Simulation summary

At the transition-state theory on optB88-vdW//r2SCAN+rVV10 level, the reaction O-H* + MoF6 → O-MoF5* + HF at a full inhibitor layer of acetic acid (bound by AcOH + OH* → C2H3O2* + H2O; 3.4 per nm²) on amorphous SiO2 with 4.1 OH per nm² (1.45 nm² cell, gas at 10 Pa) (remark: not checked against measurements; one patch of a glass that a learned potential made; the slab has a lower form; with estimated vibrations) shows a log10(k/s⁻¹) from the adsorbed state at 400 °C of -2.4.